Q: What does r²SCAN give for the L10 PtCo(100) surface (P4/mmm, No. 123) (top layer half a layer of Co, then Pt)?
A: The work function is 4.67 eV.

Q: What does r²SCAN give for the D022 Pd3Nb(001) surface (top layer half a layer of Pd, then NbPd)?
A: The work function is 4.26 eV.

Q: What does r2SCAN+rVV10 give for the Ge5Te6(131) surface (C2/m, No. 12) (top layer Ge5Te6, then Ge5Te6)?
A: The work function is 4.92 eV.

Q: What does r²SCAN give for the (10-10) facet of scandium telluride (Sc5Te3) (P63/mcm, No. 193) (top layer Te, then Sc)?
A: The work function is 3.47 eV.